First-principles data

formula, symmetry, system, functional, result, experiment
Sc2Pt4AlGe, Amm2, "(010) surface, 8.8 Å film", optB88-vdW, E_vac − EF 3.91 eV, -
wurtzite SeZn, P6_3mc, "iron dopant on a zinc site (FeZn), with 25% iron", r²SCAN, M_tot per cell 4 Bohr magnetons; largest local magnetic moment (spin contribution) 3.510 Bohr magnetons, -
orthorhombic CuO2Sr, -, "lutetium dopant on a strontium site (LuSr), 1/8 substitution", r2SCAN+SOC, average DOS within approximately ±0.4 eV of the Fermi level 0.214 states/eV per atom, -
Au5SnY6, Cmmm, -, GGA-PBEsol, average DOS within approximately ±0.4 eV of the Fermi level 0.735 states/eV per atom; polycrystalline shear modulus in the Voigt-Reuss-Hill approximation 29.30 GPa; Hill Young's modulus EH 79.30 GPa; ν (Hill average) 0.353; longitudinal acoustic velocity (polycrystalline average) 3.616 km/s; transverse acoustic velocity vT in polycrystalline form 1.723 km/s, -
Sn3Ge5C2, Imm2, "(010) surface, 7.7 Å film", rev-vdW-DF2, E_vac − EF 4.26 eV, -
In3Se4, P-43m, -, PBEsol+D3(BJ), compression modulus 25 GPa, -
TiSiO4, Cmmm, -, GGA-PBEsol, average volume per atom 9.1 Å³ per atom, -
BaIn2PtRh (100) surface, P4/nmm, thickness t = 7.0 Å, r2SCAN+SOC, E_vac − EF 3.60 eV, -
FeNi2, P-62m, -, GGA-PBEsol, unit-cell parameter a 6.770 Å; cell length c 2.436 Å; density 8.926 g cm⁻³; average nearest-neighbor distance 2.377 Å; minimum interatomic distance 2.348 Å, "FeNi2 (awaruite, Pm-3m): density = 8.1 g/cm³ (natural mineral, specific gravity, minor Co, S and SiO2)"
Al2BRh6, Fm-3m, -, MACE-MPA-0 (machine-learned potential), heat of formation -0.55 eV atom⁻¹, -
AsBa2GePt6 (11-20) surface, R-3m, thickness t = 10.0 Å, GGA-PBEsol, average DOS within approximately ±0.2 eV of the Fermi level 0.412 states/eV per atom, -
InGa3Al2N6, P31m, -, GGA-PBEsol, compression modulus 183 GPa, -
monoclinic As2Se3, P21/c, "Co substituting for As (site 1 of 2), 1 in 16", rVV10, theoretical widest gap in the density of states around EF 0.548 eV; theoretical energy separation between the highest filled and lowest empty states 0.548 eV, undoped As2Se3 (P21/c): band gap = 1.85 eV
Ge2IrNi2Si, P4mm, -, DFT-LDA, theoretical band gap 0.00 eV, -
As2NiRb2 (100) surface, Cmcm, thickness t = 6.8 Å, HISS, theoretical band gap 1.45 eV, -
IrSe4Sn, C2/m, "ultrathin sheet, 4L", r2SCAN+D3(BJ), cleavage energy Ecl 0.43 J m-2, -
B2Ir3, Fdd2, "neutral iridium vacancy (VIr) (site 2 of 2), 30 atoms/cell", HSE, average DOS within approximately ±0.4 eV of the Fermi level 0.366 states/eV per atom, -
Ir5Mn, -, "(010) thin film, approximately 11 Å thick, with Co on the outermost Ir sites", GGA-PBEsol, E_vac − EF 4.43 eV, -
P2Pd8Zn3 (010) surface, Cmmm, thickness t = 12.7 Å, GGA-PBEsol, surface energy σ 1.51 J m-2, -
Ca2Pt6Si3, P31m, -, DFT-LDA, average DOS within approximately ±0.4 eV of the Fermi level 0.393 states/eV per atom, -
FO4VZr, C2/m, -, HSE, theoretical widest gap in the density of states around EF 4.274 eV; theoretical energy separation between the highest filled and lowest empty states 4.274 eV, -
Ag2F4Pd, P2_1/c, -, GGA-PBEsol, minimum interatomic distance 1.962 Å, -
Fe5PdPt4, P4/mmm, -, HSE03, net magnetic moment μ 1.83 μB per atom, -
BInN2, I-42d, -, DFT-LDA, electron effective mass 0.35 m0, -